DFT results

Crystal  Space group  Functional  Mean distance from Sr to its 18 nearest neighbours [Å]
BaSrPd2Si2Ge4  Amm2  r2SCAN meta-GGA  3.442